Simulation summary

Within r²SCAN+rVV10, Bi3Se4Br in C2/m is found to have an electrons per atom (filled shells, Bi 6s) of 1.9, a band centre from the valence band top (filled shells, Bi 6s) of -10.22 eV, an electrons per atom (filled shells, Bi 6p) of 2.3, an electrons per atom (filled shells, Se 4p) of 4.5, a band centre from the valence band top (filled shells, Se 4p) of -2.10 eV and an electrons per atom (filled shells, Br 4p) of 5.5.
Zr11Rh4In9 in Cmmm was studied in r²SCAN, where its electrons per atom (filled shells, In 5p) equals 2.3 and its band centre from the Fermi level (filled shells, In 5p) equals -2.82 eV.
Within r²SCAN, InPd6Sr2P in Pmmn, orthorhombic is found to have an electrons per atom (filled shells, P 3p) of 3.7 and a band centre from the Fermi level (filled shells, P 3p) of -4.56 eV.
Within r²SCAN+rVV10, C24H26N6O4 in P-1, triclinic is found to have an electrons per atom (filled shells, N 2p) of 3.4 and a band centre from the valence band top (filled shells, N 2p) of -4.62 eV.
cesium ozonide in P2_1/c, monoclinic was studied in r²SCAN, where its electrons per atom (filled shells, Cs 5p) equals 6.0, its band centre from the valence band top (filled shells, Cs 5p) equals -7.01 eV, its electrons per atom (filled shells, O 2p) equals 4.0 and its band centre from the valence band top (filled shells, O 2p) equals -3.81 eV.
NaLiNiPO4F in P2_1/c, monoclinic was studied in r²SCAN+U, where its electrons per atom (filled shells, Ni 3d) equals 8.2, its band centre from the valence band top (filled shells, Ni 3d) equals -2.28 eV, its electrons per atom (filled shells, P 3p) equals 1.1, its band centre from the valence band top (filled shells, P 3p) equals -5.21 eV, its electrons per atom (filled shells, O 2p) equals 5.1 and its band centre from the valence band top (filled shells, O 2p) equals -2.98 eV.
Within r²SCAN+rVV10, Sn3InTe4 in P4/mmm, tetragonal is found to have an electrons per atom (filled shells, Te 5s) of 1.8, a band centre from the Fermi level (filled shells, Te 5s) of -11.55 eV, an electrons per atom (filled shells, Te 5p) of 4.3 and a band centre from the Fermi level (filled shells, Te 5p) of -3.08 eV.
Within r²SCAN, Pt2PdSr in R-3m, rhombohedral is found to have an electrons per atom (filled shells, Pd 4d) of 9.4, a band centre from the Fermi level (filled shells, Pd 4d) of -2.66 eV, an electrons per atom (filled shells, Pt 5d) of 9.1 and a band centre from the Fermi level (filled shells, Pt 5d) of -3.05 eV.
Within r²SCAN, Sn2In3AuS8 in R3m, rhombohedral is found to have an electrons per atom (filled shells, Au 5d) of 9.7, a band centre from the Fermi level (filled shells, Au 5d) of -3.56 eV, an electrons per atom (filled shells, In 5s) of 0.9, a band centre from the Fermi level (filled shells, In 5s) of -7.00 eV, an electrons per atom (filled shells, In 5p) of 1.5 and an electrons per atom (filled shells, Sn 5s) of 1.5.
Within r²SCAN, Fe4La3Si4 in I-43m, cubic is found to have an electrons per atom (filled shells, Si 3p) of 3.0 and a band centre from the Fermi level (filled shells, Si 3p) of -2.74 eV.
Ca3CuZn3 in C2/m was studied in r²SCAN, where its electrons per atom (filled shells, Cu 3d) equals 9.8, its band centre from the Fermi level (filled shells, Cu 3d) equals -3.02 eV, its electrons per atom (filled shells, Zn 3d) equals 10 and its band centre from the Fermi level (filled shells, Zn 3d) equals -7.36 eV.
La3Ag2Zn3 in Cmcm was studied in r²SCAN, where its electrons per atom (filled shells, La 5d) equals 2.5, its band centre from the Fermi level (filled shells, La 5d) equals -1.72 eV, its electrons per atom (filled shells, La 4f) equals 0.2, its band centre from the Fermi level (filled shells, La 4f) equals -1.31 eV, its electrons per atom (filled shells, Ag 4d) equals 9.7 and its band centre from the Fermi level (filled shells, Ag 4d) equals -5.26 eV.
Within r²SCAN, TaLaCa2N4 in Pmn2_1, orthorhombic is found to have an electrons per atom (filled shells, La 5d) of 1.6, a band centre from the valence band top (filled shells, La 5d) of -1.96 eV, an electrons per atom (filled shells, La 4f) of 0.2, a band centre from the valence band top (filled shells, La 4f) of -1.29 eV, an electrons per atom (filled shells, Ta 5d) of 3.1 and a band centre from the valence band top (filled shells, Ta 5d) of -2.48 eV.
Within r²SCAN+rVV10, AuSb2As2 in C2/m, monoclinic is found to have an electrons per atom (filled shells, Au 5d) of 9.5, a band centre from the Fermi level (filled shells, Au 5d) of -4.79 eV, an electrons per atom (filled shells, Sb 5s) of 1.8, a band centre from the Fermi level (filled shells, Sb 5s) of -9.13 eV, an electrons per atom (filled shells, Sb 5p) of 3.0 and a band centre from the Fermi level (filled shells, Sb 5p) of -3.55 eV.
Ac3MnRe2N8 in P-3m1 was studied in r²SCAN, where its electrons per atom (filled shells, Mn 3d) equals 5.3, its band centre from the Fermi level (filled shells, Mn 3d) equals -3.18 eV, its electrons per atom (filled shells, Ac 6d) equals 1.3, its band centre from the Fermi level (filled shells, Ac 6d) equals -4.96 eV, its electrons per atom (filled shells, Ac 5f) equals 0.4 and its band centre from the Fermi level (filled shells, Ac 5f) equals -4.26 eV.
Ru7Np4Ge6 in Im-3m, cubic was studied in r²SCAN, where its electrons per atom (filled shells, Ge 4s) equals 1.2, its band centre from the Fermi level (filled shells, Ge 4s) equals -9.09 eV, its electrons per atom (filled shells, Ge 4p) equals 2.6 and its band centre from the Fermi level (filled shells, Ge 4p) equals -3.30 eV.